First-principles data

Formula & Case & Functional & Remark & ε(+1/0) − E$_v$ [eV] & ε(0/-1) − E$_v$ [eV] & ε(-1/-2) − E$_v$ [eV] & ε(-2/-3) − E$_v$ [eV] \\
\hline
AlN & Al-site vacancy & r2SCAN meta-GGA & v_Al can rearrange into a lower defect & 0.33 & 1.50 & 1.94 & 2.38 \\